DFT results

r²SCAN+rVV10 run on MnTe2S6 (C2/m), freestanding sheet, 1-layer slab finished: cleavage energy = 0.27 J/m^2